First-principles data

PET-OMat-S (machine-learned potential) predicts that the (001) surface of Ti5Se4 (I4/m) (5.1 Å film) has a γ_surf of 1.14 J m⁻².
DFT (r2SCAN) gives the (010) surface of lanthanum indium oxide (LaInO3) (P21/m) (d_slab = 8.2 Å) a γ_surf of 0.96 J m⁻².
DFT (r2SCAN) predicts that the (11-20) surface of BaOsFeO6 (P312) (10.2 Å film) (remark: doubtful: the reference from which the result counts may be unsound) has a γ_surf of 0.32 J m⁻².
PET-OMat-S (machine-learned potential) predicts that the (100) surface of ScAlGe (Cmcm) (d_slab = 9.8 Å) has a γ_surf of 1.16 J m⁻².
PET-MAD-S 1.6+D3(BJ) (machine-learned potential) predicts that the (110) surface of Ba4SiCl4 (C2/m) (d_slab = 13.2 Å) has a γ_surf of 0.58 J m⁻².
DFT (LDA) gives the (101) surface of HfTi2Al4 (I4/mmm) (d_slab = 16.6 Å) (remark: doubtful: it includes the strain energy of another functional's geometry) a γ_surf of 1.95 J m⁻².
hybrid DFT (HSE06) predicts that the (11-20) surface of Ac2S2Te (P-3m1) (d_slab = 4.8 Å) has a γ_surf of 0.57 J m⁻².
N12 gives the (100) surface of ordered Cd0.4Zn0.6S0.8Se0.2 (I-4m2) (d_slab = 7.9 Å) (remark: doubtful: it includes the strain energy of another functional's geometry) a γ_surf of 0.34 J m⁻².
r²SCAN+SOC predicts that the (110) surface of Heusler ZrNi2Ga (d_slab = 6.4 Å) has a γ_surf of 1.68 J m⁻².
hybrid DFT (HSE06) predicts that the (010) surface of SrScCuTe3 (P21/m) (d_slab = 6.3 Å) has a γ_surf of 0.61 J m⁻².
DFT (r2SCAN) gives the (100) surface of PtNiGa (C2/m) (d_slab = 12.0 Å) a γ_surf of 1.69 J m⁻².
hybrid DFT (HSE06) predicts that the (11-20) surface of ScHf3C2S2 (P3m1) (6.7 Å film) (remark: doubtful: it includes the strain energy of another functional's geometry) has a γ_surf of 2.39 J m⁻².
vdW-DF-C09 gives the (11-20) surface of iridium (Ir) (R-3m) (d_slab = 10.8 Å) (remark: doubtful: it includes the strain energy of another functional's geometry) a γ_surf of 3.85 J m⁻².
SevenNet-0 (machine-learned potential) gives the (010) surface of Y2CoSi2 (C2/m) (d_slab = 4.1 Å) a γ_surf of 1.42 J m⁻².
DFT (r2SCAN) gives the (110) surface of Mg5Rh4Pt (P4/mmm) (d_slab = 6.6 Å) a γ_surf of 1.71 J m⁻².
rMS-RPBEl gives the (111) surface of vacancy-ordered double perovskite cesium hexabromohafnate (Fm-3m) (d_slab = 12.4 Å) (remark: doubtful: it includes the strain energy of another functional's geometry) a γ_surf of 0.01 J m⁻².